Simulation summary

compound  functional  remark  result
Imma Ca3GeO(001) on F-43m CdTe(110)  r2SCAN+rVV10 with HSE06 band edges  -  valence band offset Ev(Ca₃GeO) − Ev(CdTe) 1.60 eV; conduction band offset Ec(Ca₃GeO) − Ec(CdTe) 0.916 eV
cubic AgBr(110)/monoclinic HfO₂(10-1) stack  r2SCAN+rVV10 with HSE06 band edges  -  valence band offset Ev(AgBr) − Ev(HfO₂) 1.28 eV; conduction band offset Ec(AgBr) − Ec(HfO₂) -2.44 eV
cubic LiCl(100) on a cubic SrO(100) substrate, fit 2  r2SCAN+rVV10  -  work of interfacial separation 0.370 J m⁻²; closest atomic contact across the interface 1.87 Å; interface dipole potential 1.02 eV
single-layer HfS₂ supported on Ti₂CCl₂  r2SCAN+rVV10 with HSE06 band edges  this method failed a lab check: a barrier's change between two contacts, against spectra  φBn 0.253 eV; φBp 1.80 eV